We ran r²SCAN on Y2ThCo in Pnma and found that its volume per atom is 27 Å3/atom.
We ran r²SCAN on HfZrN in P3m1, #156 and found that its formation enthalpy is -1.4 eV atom⁻¹.
We ran r²SCAN on the (10-11) surface of Pt3In2 in P63/mmc and found that its E_surf is 1.3 J/m^2.
When the (10-1) surface of PtIn in C2/m is calculated with r²SCAN, the workfunction is 4.6 eV.
We ran r²SCAN on the (20-21) surface of ScTe in P63/mmc and found that its E_surf is 0.6 J/m^2.
We ran r²SCAN on Y₂AlSe in Cmcm, #63 and found that its elastic shear modulus is 46 GPa and its modulus of elasticity in tension is 114 GPa.
We ran r²SCAN on Li₄Sr₃P₄ in Immm, #71 and found that its magnetic moment per atom is 0.0 μB per atom.
When SrSb₂P in C2/m, #12 is calculated with r2SCAN+rVV10, the magnetic moment per atom is 0.0 μB per atom.
We ran r²SCAN on the V₆ReGa(210) surface in Pm3̄, #200 and found that its workfunction is 4.2 eV.
We ran r2SCAN+U on MgVSi₂O₆ in C2/c, #15 and found that its elastic shear modulus is 64 GPa and its modulus of elasticity in tension is 164 GPa.
When YFe₂Ge₂ in I4/mmm, #139 is calculated with r²SCAN, the maximum magnetic moment on an individual atom is 2.76 μ_B, the magnetization is 0.74 T, the absolute value of the spin polarization at E_F is 4 % and the energy of the lowest non-ferromagnetic order relative to the ferromagnetic state is 32 meV per magnetic atom.
We ran r²SCAN on K2ZnGe2O6 in C2221 (remark: no self-trapped carrier was found) and found that its electron self-trapping energy is 0.00 eV.